Simulation summary

When a neutral Te vacancy defect in Pd2NiTe6 in P-31m (27-atom cell, chemical potentials of the pure elements) is calculated with r2SCAN+SOC, the formation energy is 1.17 eV.